Crystal & Space group & Case & Functional & Remark & Result \\
\hline
alpha-quartz SiO$_2$ & P3$_2$21 & P$_\text{Si}$–Va$_\text{Si}$ complex, charge 0, spin 1/2, about C1 symmetry, nucleus: O with 2 Si at 1.67 Å, part of the defect, 2.86 Å from the atom with the most spin & HSE06 hybrid DFT & - & isotropic ¹⁷O hyperfine coupling a 0.64 MHz; axial ¹⁷O hyperfine coupling b (A∥ = a + 2b) -0.34 MHz; quadrupole coupling eQVzz/h of ¹⁷O -7.93 MHz; field-gradient asymmetry η 0.00; net spin on the atom (in its Voronoi cell) -0.001 electrons \\
alpha-Al$_2$O$_3$ & R$\bar{3}$c & O$_\text{i}$ defect, charge -1, spin 1/2, about C2 symmetry, nucleus: O with 4 Al at 1.82 to 1.99 Å, 2.16 Å from the atom with the most spin, mean of 2 alike & DD-PBE0 on HSE06 geometries & this charge is never the stable one & isotropic ¹⁷O hyperfine coupling a -27.6 MHz; axial ¹⁷O hyperfine coupling b (A∥ = a + 2b) -6.66 MHz; quadrupole coupling eQVzz/h of ¹⁷O 2.15 MHz; net spin on the atom (in its Voronoi cell) 0.036 electrons \\
monoclinic HfO2 & P21/c & interstitial Au, charge 0, spin 1/2, about C1 symmetry, nucleus: O with 3 Hf at 2.15 to 2.31 Å and 1 Au at 2.17 Å, 2.17 Å from the atom with the most spin & DD-PBE0 on HSE06 geometries & this charge is never the stable one & isotropic ¹⁷O hyperfine coupling a -24.8 MHz; axial ¹⁷O hyperfine coupling b (A∥ = a + 2b) -12.4 MHz; quadrupole coupling eQVzz/h of ¹⁷O -2.98 MHz; net spin on the atom (in its Voronoi cell) 0.069 electrons \\
anatase (TiO$_2$) & - & Y$_\text{Ti}$ defect, charge +1, spin 1, about D2d symmetry, nucleus: O with 3 Ti at 1.92 to 1.99 Å, 2.68 Å from the atom with the most spin, mean of 8 alike & HSE06 hybrid DFT & a lower, rearranged state exists & isotropic ¹⁷O hyperfine coupling a -4.78 MHz; axial ¹⁷O hyperfine coupling b (A∥ = a + 2b) -3.15 MHz; net spin on the atom (in its Voronoi cell) 0.035 electrons; net s spin on the atom (in its PAW sphere) 0.001 electrons; net p spin on the atom (in its PAW sphere) 0.032 electrons \\
ZnGaInO$_4$ & P2/m & Zn$_\text{Ga}$–Zn$_\text{Ga}$ complex, Ga and Zn ordered in rows, charge +1, spin 3/2, about Cs symmetry, nucleus: O with 1 Ga at 1.92 Å and 2 Zn at 2.04 to 2.07 Å, 3.48 Å from the atom with the most spin, mean of 2 alike & DD-PBE0 on HSE06 geometries & - & isotropic ¹⁷O hyperfine coupling a -16.8 MHz; axial ¹⁷O hyperfine coupling b (A∥ = a + 2b) -38.3 MHz; quadrupole coupling eQVzz/h of ¹⁷O -11.5 MHz; net spin on the atom (in its Voronoi cell) 0.743 electrons \\